r2SCAN predicts that Co₃In₂O₈ (space group C2/m) has a density of 6.58 g/cm³, an energy above competing phases of 7 meV/atom, a cohesive energy of 4.68 eV/atom and a states at Fermi level of 0.25 per eV per atom.